Simulation summary

Compound	Space group	System	Functional	Remark	Result
OH* → H* + O* on Al-terminated Ni2Al3(10-11)	-	-	r²SCAN+rVV10//rev-vdW-DF2	not checked against measurements	reaction energy with each species adsorbed separately -0.81 eV
SiH4 adsorbed on Si-terminated C54-TiSi2(111) precovered with 5.9 I per nm²	-	1.36 nm² cell	rev-vdW-DF2	the layer has a lower arrangement that the search missed	largest Si-H bond length inside the adsorbate 1.50 Å
vacant N site near the boundary between Al2O3 and Al0.25Ga0.75N(0001)	-	Al0.25Ga0.75N (000-1) N-face against Al2O3, interface 2, 6.1 Å into Al0.25Ga0.75N, site bonded to 4 Ga	HSE06	one site in one model; a metastable level; not converged with the cell's size; this method missed its lab check	defect transition level (+3/+2) above EV of Al0.25Ga0.75N 0.99 eV; thermodynamic transition level (+3/+2), energy below the conduction band edge of Al0.25Ga0.75N 2.72 eV; thermodynamic transition level ε(+3/+2) relative to the valence band maximum of amorphous Al2O3 2.04 eV; trap level (+3/+2) below EC of a-Al2O3 3.39 eV
rutile SnO2(110) hydroxylated with 4.7 terminal + 4.7 bridging OH nm⁻², with 9.3 OH nm⁻² exchanged for Br	-	1.29 nm² slab cell	rev-vdW-DF2//r²SCAN+rVV10	sensitive to the slab's thickness	vacuum level shift relative to the unmodified surface, referenced to the electrostatic potential deep in the slab 0.24 eV
wurtzite CdS	P63mc	Bi on Cd's site	HSE06 + a hydrogenic model with r²SCAN's band mass	spin-orbit coupling matters here, and is left out	(+/0) level relative to the valence band maximum 2.20 eV; (+/0) level's depth below the conduction band minimum 0.03 eV
Cu	Fm-3m, cubic	zirconium atoms randomly occupying copper lattice sites, N_defects/N_sites = 5.8/100, static ions, directional average	LDA + Kubo-Greenwood on PBEsol geometries	-	ρ0 67.2 uOhm cm; residual resistivity per unit defect concentration 12 μΩ cm per % of sites
ScAl	Pm-3m, cubic	Ga impurity, rich limits from the elemental reference phases or the onset of spontaneous vacancy formation, neglecting secondary compound phases	PBEsol on r²SCAN geometries	the same calculation in r2SCAN missed its lab check; this route is in doubt	activation energy for Sc-vacancy-mediated diffusion at equilibrium under Sc-rich conditions, referenced to the most stable site 4.56 eV; equilibrium activation energy Q for diffusion via Al vacancies in the Sc-rich limit, measured from its lowest-energy site 3.09 eV; equilibrium activation energy Q for diffusion via Sc vacancies in the Al-rich limit, measured from its lowest-energy site 1.76 eV; activation energy for Al-vacancy-mediated diffusion at equilibrium under Al-rich conditions, referenced to the most stable site 4.03 eV
the reaction CH2CC* → CHCC* + H* on Al-terminated NiAl(100)	-	-	rev-vdW-DF2	-	stretched C-H bond length in the TS geometry (bond breaking) 1.65 Å; ν‡ (magnitude of the imaginary frequency, fixed slab) 1038 1/cm; q_Bader(ads) at the TS -2.34 e; zero-point vibrational energy correction to the forward reaction barrier -0.19 eV
4H-SiC	-	vanadium-for-silicon substitution neighboring a phosphorus-for-silicon substitution, 4H polytype, charge +1, spin 1/2, on the quasi-cubic site of Si and the quasi-cubic site of Si, about C1 symmetry, nucleus: V with 4 C at 1.95 to 2.00 Å, part of the defect and with the most spin	HSE06	transition-metal guests' couplings missed their lab check; the orbital term is left out, and may be large	A_iso(⁵¹V) -60.9 MHz; ⁵¹V anisotropic hyperfine coupling constant b (A∥ = A_iso + 2b) -81.8 MHz
diamond (C)	-	tin on a lattice site neighboring nitrogen on a lattice site, ground-state configuration in each charge state	DD-r²SCAN	-	P_min (q = 0), lowest principal value of the elastic dipole tensor Pij (P > 0 for expansion) 39.2 eV; middle principal value of the elastic dipole tensor Pij at q = 0 (positive = expands the crystal) 48.2 eV; largest principal value of the elastic dipole tensor in charge state 0 (positive for lattice expansion) 70.6 eV
2H-MoSe2 (space group P63/mmc) with Tc replacing 4.17% of the Mo atoms (6.7×10²⁰ cm⁻³)	-	bulk layered crystal, periodic neutral dopants, undoped r2SCAN+rVV10 lattice, site symmetry mm2, no SOC	LAK on r²SCAN+rVV10 geometries	not checked against measurements; another form is close in energy, and other methods may prefer it	total spin moment per impurity 1 μ_B; atom-resolved magnetic moment M(Tc) 0.55 μ_B; magnetic moment on the ligands of Tc 0.07 μ_B
zincite (ZnO)	-	zinc vacancy neighboring a nitrogen-for-oxygen substitution, net magnetization 1 μB (q = +2), 2 μB (q = +1)	HISS	one charge is never the lowest (negative U); the same atoms are lower as another defect; it has rearranged away from the named sites; one vibration describes it poorly; from an extrapolated curve; such values missed their lab check	HR factor, q = +2, starting at the q = +1 geometry 34; HR factor, q = +1, starting at the q = +2 geometry 160
a 3-atom Nb cluster on bare RuO2(110)	-	lowest form found, including any reaction with the surface	RPBE	the same calculation in r2SCAN+rVV10 missed its lab check; it reacts with the surface, and a lower structure may well be missing; the slab's magnetism may be an artefact	energy released per atom when isolated adatoms aggregate into the cluster (positive if exothermic) 0.04 eV; energy per atom relative to the bulk metal -2.70 eV; mean adsorption energy per atom relative to free atoms (positive = exothermic) 9.08 eV
GaAlAs2 (space group P-4m2) in which Si replaces 3.12% of the Ga atoms (3.4×10²⁰ cm⁻³)	-	ordered alloy, neutral dopants in a periodic supercell, undoped r2SCAN lattice parameters, without SOC	TASK on r²SCAN geometries	the same calculation in HSE06 missed its lab check; the sampled k-points may miss some valleys	conductivity effective mass of the undoped host with an equal electron concentration in jellium 0.281 m_0; bare plasma frequency ωp of the dopant-free host with equally many electrons in jellium 1.30 eV
alpha-cristobalite SiO2(101) with mixed OSiMe3/OH termination (2.4 and 2.4 groups/nm², respectively)	-	band of the antisymmetric deformation of CH3 bonded to Si (6 modes per cell) at the reacting site after the step O-H* + HfCl4 → O-HfCl3* + HCl, 1.6 nm² per periodic cell	r²SCAN+rVV10	such values missed their lab check in r2SCAN+rVV10; one of several forms of this termination; the product may have lower forms	intensity-weighted centroid of the harmonic frequencies 1442 1/cm; harmonic frequency of the deuterated isotopologue (D replacing H) 1041 1/cm
antipolar Pbca phase of ZrO2 with La and Nb substituted on 6.25% and 6.25% of the cation sites, respectively	-	lattice-matched to the polar phase's (001) plane under -2% biaxial strain, own minimum-energy orientation, cation disorder from a single Zr28La2Nb2O64 SQS	r²SCAN	not checked against measurements	energy difference from the polar Pca2_1 film, E − E_film(Pca2_1) -33.0 meV per formula unit
Ge diffusion along the (10-12)[1-210] symmetric tilt grain boundary in hcp Ru	-	-	RPBE	the same calculation in r2SCAN missed its lab check; may depend on the cell's width	Ge interstitial(cy) migration barrier along [10-1-1] 2.16 eV
unpassivated germanium (100) in the p(2×2) tilted-dimer structure	-	surface Ge atom (bonded to 3 Ge, and to Se of the adsorbate; 0.4 Å below the adsorbate-free surface's top heavy atom) beside reacted H2Se (split into HSe (on Ge) and H (on Ge)), adsorption density 0.78 nm⁻²	r²SCAN on r²SCAN+rVV10 geometries	other products may be lower	Ge Bader charge (ground state) 0.21 e; final-state partial charge on Ge from Bader analysis, including the charge of the core hole -0.09 e
indium gallium oxide (amorphous, 1 In per 2 Ga)	-	Ga atom (bonded to 4 O; 2.48 Å from the defect) at interstitial H (charge -1; as a hydroxyl; nearest metals Ga at 2.5 Å, In at 2.6 Å, Ga at 2.8 Å, In at 2.9 Å and Ga at 2.9 Å)	HSE06 on r²SCAN geometries	such values missed their lab check; a learned potential made the glass; metals trap two of the electrons, and in HSE06 such forms are almost never as stable as charge +1; includes a lasting rearrangement of the glass	⁷¹Ga C_Q 18.6 MHz
hydroxylated m-ZrO2(-111) with 4.5 bridging OH groups per nm²	-	reaction O-Zr(C5H5)(NMe2)2* + O3 → O-Zr(C5H5)(NMe2)(NMeCH2-OOOH)* (oxidant's insertion; following O-H* + ZrCp(NMe2)3 → O-Zr(C5H5)(NMe2)2* + HNMe2; the grafted Zr is bonded to two O of the surface), in-plane supercell area 1.33 nm²	HSE06-D3(BJ)//r²SCAN+rVV10	not checked against measurements; other bonds change too	reaction energy from separated reactants to product -2.74 eV
antipolar Pbca phase of HfO2 with Si and Sn substituted on 3.12% and 3.12% of the cation sites, respectively	-	fully relaxed Hf30SiSnO64 supercell, one special quasi-random structure	PBEsol	not checked against measurements	relative energy with respect to the ferroelectric Pca2_1 phase -1.3 meV per formula unit
otherwise clean Si0.25Ge0.75(001)-2×1	-	band of the bend of SiH bonded to two Ge and Si (the lower in wavenumber of 2 such; one mode per cell) at the reacting site before the step Cl* + H* → HCl(g) (at neighbouring atoms of two dimers in one row (Si-Cl and Si-H)), 2.5 nm² cell	PBEsol	not checked against measurements	IR intensity per cell with the field normal to the surface 0.0 km/mol
the (20-25)[1-210] symmetric tilt grain boundary in hcp Ti	-	-	r²SCAN	this method missed its lab check	grain-boundary energy γGB 0.675 J/m2; excess volume per area, ΔV/A 0.10 Å
gaseous Zr(NHMe)(NMe2)3	-	name: tris(dimethylamido)(methylamido)zirconium	binary-encounter-Bethe (BEB) theory on Hartree-Fock orbitals with an ωB97M-V threshold	not checked against measurements	electron-impact TICS at 8 eV 0.119 Å²; electron-impact TICS at 10 eV 0.846 Å²; electron-impact TICS at 12 eV 2.10 Å²; electron-impact TICS at 15 eV 4.85 Å²; electron-impact TICS at 20 eV 11.6 Å²; electron-impact TICS at 30 eV 22.0 Å²
(CH3)3CNH2 adsorbed on Ir(111) precovered with 1.9 (MeCp) per nm²	-	1.61 nm² cell	optB88-vdW//rev-vdW-DF2	the same calculation in rev-vdW-DF2 missed its lab check on clean surfaces; the clean surface's cell may differ in width	adsorption energy relative to that on the clean surface (positive = destabilized) 0.20 eV
Te diffusion along the Σ11 (113)[1-10] symmetric tilt grain boundary in fcc Rh	-	-	PBEsol	the same calculation in r2SCAN missed its lab check	E(substitutional Te) − E(most stable Te state there) 0.00 eV; energy of substitutional Te paired with an Rh-site vacancy, relative to the lowest-energy Te state there 1.08 eV
HCOOH* → COOH* + H* on Mo(110) precovered with 4.5 N(CH3)2/nm²	-	slab cell with a surface area of 1.12 nm²	rev-vdW-DF2	this method missed its lab check on clean surfaces' barriers; the layer rearranges into a higher form than its reference, and a lower one may exist; any barrier to entering the layer is left out	transition-state energy relative to the gas-phase reactant -0.72 eV
uncovered Co(0001) surface	-	reaction Ni(CO)4 → Ni(CO)3* + CO* (dissociative adsorption), in-plane supercell area 0.84 nm²	r²SCAN+rVV10	not checked against measurements	E_ads before reaction (negative = bound) -2.97 eV; reaction energy from separated reactants to product -3.21 eV
gaseous ScCl2(NHtBu)	-	name: (tert-butylamido)dichloroscandium	binary-encounter-Bethe (BEB) theory on Hartree-Fock orbitals with an ωB97M-V threshold	not checked against measurements	electron-impact TICS at 70 eV 21.8 Å²; electron-impact TICS at 100 eV 21.2 Å²; electron-impact TICS at 200 eV 16.8 Å²; electron-impact TICS at 500 eV 9.84 Å²; electron-impact TICS at 1000 eV 5.96 Å²
hydroxylated monoclinic HfO2(001), with 7.6 bridging OH per nm²	-	Zr atom (in C11H24N3Zr; bonded to 3 N and 2 C, and to 2 O of the surface) of reacted ZrCp(NMe2)3 (turned into C11H24N3Zr (with H from the slab, on Hf and O)), coverage 0.95 per nm²	r²SCAN+rVV10	other products may be lower	z coordinate relative to the highest non-hydrogen atom of the slab without adsorbate 1.6 Å
RuTi	Pm-3m, cubic	chromium-for-ruthenium substitution	PBEsol on r²SCAN geometries	not checked against measurements	dissolution energy of Cr with elemental bulk Cr and Ru as reference states 1.10 eV
gaseous Zn(nPr)	-	name: propylzinc	binary-encounter-Bethe (BEB) theory on G0W0 levels//ωB97X-D3(BJ)	this method missed its lab check	peak total electron-impact ionisation cross-section 12.5 Å²